Simulation summary

formula, case, method, remark, ground-state QTAIM charge of Hf [e], Bader charge of Hf with the core hole (hole charge included) [e]
fluorinated monoclinic HfO2(-111) with a surface F density of 18.3 × 10¹⁴ cm⁻², "surface Hf atom (bonded to 3 O and 4 F, and to O of the adsorbate; 2.1 Å below the adsorbate-free surface's top heavy atom) beside intact adsorbed acetic acid, at a coverage of 0.76/nm²", r2SCAN on r2SCAN+rVV10 geometries, "the surface is metastable, as it has a lower form; a bond of the surface opens", 2.74, 2.92